Relaxed structures from a DFT study of the aqueous cleavage of the Si-N bond of Si(SiH3)2(NH2)-NHSiH3 (a cluster model of silicon-rich nitride) by OH⁻; 3 further explicit waters

They can include metastable forms and fragments. Learned potentials proposed many of the starting structures.

The reactants' complex (19 H, 2 N, 4 O and 4 Si atoms, charge -1, singlet), relaxed in B3LYP-D4 in a continuum of water:
29
pbc="F F F"
N -1.767 -0.372 -1.75
Si -0.113 0.1 -1.429
Si 1.027 -1.903 -0.951
Si 0.907 1.117 -3.296
N -0.082 1.171 -0.08
Si 0.443 2.799 0.074
O -2.759 -1.096 0.893
O -0.71 -0.213 2.378
O 1.924 -0.212 2.413
O -0.589 -2.604 3.466
H -1.906 -1.189 -2.348
H -2.399 0.369 -2.063
H 0.515 -2.555 0.285
H 2.479 -1.634 -0.765
H 0.891 -2.881 -2.067
H 2.275 1.631 -3.009
H 0.098 2.239 -3.848
H 1.03 0.09 -4.369
H -0.35 0.715 0.82
H 0.573 3.393 -1.28
H -0.529 3.601 0.865
H 1.762 2.928 0.756
H -2.011 -0.755 1.466
H 2.195 0.272 1.62
H 0.332 -2.71 3.746
H 0.913 -0.185 2.397
H -2.479 -0.87 -0.024
H -1.038 0.426 3.027
H -0.631 -1.673 3.07

The products' complex (19 H, 2 N, 4 O and 4 Si atoms, charge -1, singlet), relaxed in B3LYP-D4 in a continuum of water:
29
pbc="F F F"
N 2.249 0.561 0.651
Si 0.55 0.468 1.108
Si 0.094 1.936 2.912
Si 0.264 -1.747 1.889
N -0.038 -0.709 -2.57
Si -1.063 -2.085 -2.782
O -0.409 0.826 -0.131
O -2.85 -0.19 -0.115
O 2.591 -1.217 -1.564
O -0.782 3.321 -0.881
H 2.564 1.48 0.331
H 2.913 0.234 1.356
H 0.323 3.362 2.532
H -1.323 1.842 3.374
H 0.948 1.67 4.108
H 0.418 -2.761 0.807
H -1.091 -1.937 2.48
H 1.25 -2.093 2.956
H 0.087 -0.101 -3.381
H -1.035 -2.878 -1.53
H -2.489 -1.781 -3.097
H -0.532 -2.904 -3.902
H -0.207 -0.127 -1.728
H -1.929 0.209 -0.097
H -3.271 0.13 0.695
H 1.704 -1.124 -1.993
H 2.524 -0.604 -0.788
H -0.826 3.842 -0.066
H -0.633 2.375 -0.572

An intermediate (19 H, 2 N, 4 O and 4 Si atoms, charge -1, singlet), relaxed in B3LYP-D4 in a continuum of water:
29
pbc="F F F"
N 0.997 0.156 1.243
Si -0.326 0.416 -0.414
Si -1.703 0.578 -2.448
Si 1.409 1.648 -1.451
N -1.37 1.269 0.701
Si -2.887 2.039 0.419
O -0.359 -1.24 -0.572
O 1.121 -2.902 0.763
O -0.057 -2.201 2.965
O 3.27 -1.624 0.068
H 1.874 -0.29 0.945
H 0.6 -0.45 1.974
H -0.813 0.224 -3.606
H -2.852 -0.38 -2.577
H -2.282 1.903 -2.855
H 2.426 2.257 -0.54
H 2.174 0.797 -2.412
H 0.841 2.769 -2.259
H -1.006 1.429 1.641
H -2.792 3.325 -0.327
H -3.494 2.339 1.742
H -3.811 1.164 -0.346
H 0.232 -1.874 -0.03
H 0.412 -2.562 2.138
H 0.982 -3.8 0.431
H 0.528 -2.419 3.705
H 3.178 -1.416 -0.873
H 1.248 1.044 1.683
H 2.459 -2.197 0.293

An intermediate (19 H, 2 N, 4 O and 4 Si atoms, charge -1, singlet), relaxed in B3LYP-D4 in a continuum of water:
29
pbc="F F F"
N 0.45 1.688 0.708
Si 0.117 -0.05 0.834
Si 0.915 -1.228 2.729
Si -2.005 0.443 2.118
N -0.818 -0.989 -0.353
Si -0.123 -2.268 -1.302
O 1.573 -0.43 -0.188
O 0.127 2.694 -1.908
O 2.088 0.794 -2.52
O -1.908 0.85 -2.364
H 1.437 1.941 0.642
H -0.006 2.31 1.374
H 0.229 -2.552 2.85
H 2.381 -1.535 2.785
H 0.608 -0.508 4.003
H -2.577 -0.743 2.849
H -1.876 1.475 3.208
H -3.194 0.936 1.33
H -1.796 -1.153 -0.115
H -1.271 -3.08 -1.802
H 0.757 -3.195 -0.543
H 0.615 -1.795 -2.498
H 2.411 -0.444 0.294
H 0.839 2.133 -2.291
H 0.138 2.402 -0.955
H 1.813 0.174 -3.212
H 1.889 0.318 -1.664
H -1.262 1.592 -2.313
H -1.552 0.22 -1.697

An intermediate (19 H, 2 N, 4 O and 4 Si atoms, charge -1, singlet), relaxed in B3LYP-D4 in a continuum of water:
29
pbc="F F F"
N 1.889 -0.244 0.24
Si 0.017 -0.187 -0.599
Si -2.166 -0.154 -1.732
Si 1.06 -0.447 -2.824
N -0.693 -0.013 1.1
Si -1.526 -1.343 1.814
O 0.1 -1.968 -0.374
O 0.14 1.614 -0.657
O 1.351 3.036 1.319
O 1.045 0.85 3.106
H 1.892 -0.801 1.097
H 2.587 -0.658 -0.382
H -3.306 0.478 -0.974
H -2.752 -1.47 -2.178
H -2.15 0.636 -3.016
H 1.109 0.768 -3.718
H 0.306 -1.444 -3.662
H 2.479 -0.963 -2.891
H -1.21 0.862 1.192
H -0.608 -2.342 2.418
H -2.351 -0.802 2.938
H -2.48 -2.073 0.931
H 0.422 0.492 2.403
H -0.469 -2.444 -0.992
H 0.4 1.939 -1.529
H 0.9 2.561 0.573
H 2.221 0.691 0.487
H 0.475 1.048 3.863
H 1.315 2.38 2.047

An intermediate (19 H, 2 N, 4 O and 4 Si atoms, charge -1, singlet), relaxed in B3LYP-D4 in a continuum of water:
29
pbc="F F F"
N 1.863 -0.136 0.236
Si 0.075 -0.163 -0.647
Si -2.129 -0.152 -1.688
Si 1.118 -0.493 -2.826
N -0.726 0.091 1.176
Si -1.593 -1.313 1.844
O 0.12 -1.909 -0.283
O 0.131 1.627 -0.669
O 1.068 3.029 1.543
O 1.346 0.738 2.846
H 1.822 0.044 1.262
H 2.348 -1.026 0.099
H -3.253 0.459 -0.894
H -2.688 -1.474 -2.137
H -2.107 0.664 -2.95
H 1.208 0.715 -3.719
H 0.342 -1.482 -3.647
H 2.518 -1.045 -2.831
H -1.338 0.912 1.126
H -0.631 -2.257 2.445
H -2.472 -0.795 2.926
H -2.457 -1.947 0.829
H 0.034 0.368 1.879
H -0.469 -2.428 -0.846
H 0.42 1.983 -1.521
H 0.736 2.619 0.711
H 2.453 0.598 -0.161
H 1.079 0.542 3.755
H 1.181 2.231 2.143
